When orthorhombic RbKC2O2 (space group Cmcm) is calculated with SCAN (remark: doubtful: it includes the strain energy of another functional's geometry), the enthalpy of formation is -1.0 eV per atom.

When trigonal Sn4Cd3HgS8 (space group P-3m1) is calculated with PET-OMat-S (machine-learned potential), the enthalpy of formation is -0.2 eV per atom.

When rhombohedral La4InGa3 (space group R-3m) is calculated with PET-MAD-S 1.6 (machine-learned potential), the enthalpy of formation is -0.6 eV per atom.

When orthorhombic LaScCo2GeSi (space group Imm2) is calculated with MACE-MPA-0 (machine-learned potential) (remark: doubtful: it relaxed to a cell whose proportions differ from the given one's by over 8%), the enthalpy of formation is -0.7 eV per atom.

When a nanosheet of trigonal NbCoTe2 (space group P3m1) (1-layer-thick film) is calculated with rVV10, the enthalpy of formation is -0.3 eV per atom.

When orthorhombic Sr8Bi3SbO2 (space group Amm2) is calculated with MS-PBEl (remark: doubtful: it includes the strain energy of another functional's geometry), the enthalpy of formation is -1.5 eV per atom.

We ran DFT-PBEsol on orthorhombic PtSiS (space group Pca2_1) and found that its enthalpy of formation is -0.8 eV per atom.

When orthorhombic VSe5 (space group Cmcm) is calculated with r²SCAN+D3(BJ), the enthalpy of formation is -0.4 eV per atom.

When orthorhombic Ca2AuGa (space group Amm2) is calculated with PET-OMAD-S (machine-learned potential), the enthalpy of formation is -0.6 eV per atom.

When a nanosheet of monoclinic HfPt4S4Se6 (space group C2/m) (1-layer-thick film) is calculated with rVV10, the enthalpy of formation is -0.5 eV per atom.

We ran PET-OMat-S (machine-learned potential) on cubic Cs2TcBr6 (space group Fm-3m) and found that its enthalpy of formation is -1.3 eV per atom.

We ran DFT-PBEsol on tetragonal MgZn2SSe2 (space group I-4m2) and found that its enthalpy of formation is -0.9 eV per atom.